Within GGA-PBE, KNaPb$_7$ (#156) is found to have a volume of 35.9 Å³ per atom.
CaMgS$_2$ (#166) was studied in GW (G₀W₀@PBE), where its computed band gap equals 4.38 eV.